DFT results

When rhombohedral Ca3Sc2S5 (R-3m, #166) is calculated with r2SCAN, the energy of formation is -2.28 eV per atom. When rhombohedral CoBO3 (R-3c, #167) (temperature: 300) is calculated with PBEsol, the lattice thermal conductivity along c at 300 K by the Boltzmann equation in PBEsol is 56.10 W/(m K). When monoclinic Sr2Pb2CePrCu3O10 (Cm, #8) is calculated with r²SCAN+U, the energy of formation is -2.24 eV per atom. When tetragonal ordered VFe2Ge0.5Si0.5 (P4/mmm, #123) is calculated with r²SCAN+DMFT at 600 K with a fixed double counting, the resistivity's change with a tenth of the assumed scattering rate is 46 %. We ran G₀W₀@r²SCAN, with spin-orbit coupling where it matters, at 300 K on orthorhombic Pd2S3 (Pmmn, #59) and found that its density-of-states mass of the electrons by G0W0 is 2.19 mₑ. When K4Ca(CN2)3 (R-3m) is calculated with r2SCAN, the net moment is 0.00 μB per atom. We ran r²SCAN+rVV10 on Pr2O2S (P63/mmc) and found that its volume is 19.2 Å³ per atom. We ran Boltzmann equation in PET-MAD, on a structure that the potential relaxed and DFT didn't, with Mg's mass set to 54.9 on orthorhombic MgAlAsSe (Pmm2, #25) (temperature: 300, mass of: Mg, mass: 54.9) and found that its share of the lattice thermal conductivity that is tunnelling between modes at 300 K by the Boltzmann equation in a learned potential, with one element's mass changed is 1.63 %, its share of the heat-carrying phonons' scattering that is by four-phonon collisions at 300 K by the Boltzmann equation in a learned potential, with one element's mass changed is 10.0 %, its free path beyond which half of the heat is carried at 300 K by the Boltzmann equation in a learned potential, with one element's mass changed is 87.5 nm, its lattice thermal conductivity along a at 300 K by the Boltzmann equation in a learned potential, with one element's mass changed is 17.45 W/(m K), its lattice thermal conductivity along b at 300 K by the Boltzmann equation in a learned potential, with one element's mass changed is 8.84 W/(m K) and its lattice thermal conductivity along c at 300 K by the Boltzmann equation in a learned potential, with one element's mass changed is 10.64 W/(m K). We ran r2SCAN on monoclinic La3V2O8(AsO4) (C2/c, #15) and found that its volume is 13.4 Å³ per atom. When monoclinic Na3Ca4(N3)3F8 (C2/m, #12) is calculated with r²SCANh, of the electrons alone, at long wavelengths, the birefringence is 0.212 and the refractive index is 1.482. We ran r²SCAN with the gap of HSE06, with independent particles on rhombohedral BaPbLuTaO6 (R3, #146) (gap: HSE06, wavelength: 193, period: 100, width: 30, height: 150) and found that its film's refractive index n at 193 nm is 2.90 and its film's extinction coefficient k at 193 nm is 1.12. We ran HSE06, of the electrons alone, at long wavelengths on orthorhombic LaLuO3 (Pnma, #62) and found that its birefringence is 0.051 and its refractive index is 2.016. We ran Meep, on r²SCAN on HfIr6InB (P4/nmm) and found that its contrast of the mask's dense lines is 95.5 % and its mask's difference in best focus between two pitches is 6.1 nm. When monoclinic CsSbTe4 (P2_1/c, #14) is calculated with r²SCAN+rVV10, the volume is 42.3 Å³ per atom. When monoclinic KSrTiTaO6 (Cm, #8) is calculated with r²SCAN+rVV10, the net moment is 0.00 μB per atom. We ran r²SCAN+rVV10 on orthorhombic PbGeTeSe (Pmn2_1, #31) and found that its volume is 28.4 Å³ per atom. We ran r2SCAN on the (10-11) hexagonal ScMoC2 surface (P6_3/mmc, #194) and found that its work function is 3.76 eV. When rhombohedral LiGaTi2O6 (R3, #146) is calculated with r²SCANh, the energy of formation is -2.90 eV per atom. We ran r2SCAN on rhombohedral MgGaF3 (R3m, #160) and found that its calculated least direct gap is 4.20 eV. We ran r2SCAN on hexagonal Be2W3O8 (P6_3mc, #186) and found that its volume is 10.3 Å³ per atom. We ran r2SCAN on the (201) tetragonal ordered Rb0.5K0.5BiO3 surface (P4/mmm, #123) and found that its work function is 5.60 eV. When tetragonal LaPt2B2C (I4/mmm, #139) is calculated with anisotropic Eliashberg theory in r²SCAN, the superconducting temperature by anisotropic Eliashberg theory in r2SCAN is 12.1 K. Experiment gives it a superconducting temperature of 10 K (LuNi2B2C type). When Tl3Pt2Ir3Te10 (C2/m) is calculated with r2SCAN, the energy of formation is -0.32 eV per atom. When monoclinic LiBa2Mg2Ga5N8 (Pm, #6) is calculated with r2SCAN, the calculated least direct gap is 1.84 eV.